First-principles data

Ba3Al2Sn2 (Immm) was studied in r²SCAN, where its upper limit of the phonon spectrum equals 370 1/cm, its average phonon frequency ⟨ω⟩ equals 119 1/cm, its Debye temperature ΘD based on the mean phonon frequency ⟨ω⟩ equals 229 K, its largest phonon band gap equals 88 1/cm, its zero-point vibrational energy equals 22.2 meV per atom and its cv at 298 K equals 0.239 kJ/(kg K).